DFT results

According to r²SCANh, Na₄Ca₂Ge₂ICl₁₁ (P1, No. 1) (intermediate pair) (remark: doubtful: it includes the strain energy of another functional's geometry) has an E(pair) − E(isolated defects) of -0.040 eV.